Calculated properties

crystal, symmetry, theory, remark, enthalpy of mixing ΔH_mix from the P4/mmm end members VCr2Mn3 and VMo2Mn3 [meV per atom]
VCrMoMn3, I4/mmm, SevenNet-l3i5 (machine-learned potential), doubtful: the cell and its end members may not have kept one structure, -39.86